Calculated properties

Q: What does r²SCAN + SOC give for n-type conduction in Sr₂ZnHfS₅ (space group Cmc2₁)?
A: The 300 K Seebeck coefficient when doped to 1e+18 carriers per cubic centimeter is -487 μV/K, the 300 K Seebeck coefficient when doped to 1e+19 carriers per cubic centimeter is -293 μV/K, the 300 K Seebeck coefficient when doped to 1e+20 carriers per cubic centimeter is -121 μV/K and the 300 K Seebeck coefficient when doped to 1e+21 carriers per cubic centimeter is -20 μV/K.

Q: What does r2SCAN meta-GGA give for Sr₂YSbO₆ (space group P2₁/c) (evaluated at temperature T = 300 K)?
A: The phononic part of the thermal conductivity for heat flow along the crystallographic a axis is 3.2 W/mK, the lattice thermal conductivity along the b axis is 3.3 W/mK and the κ_ph ∥ c is 3.4 W/mK.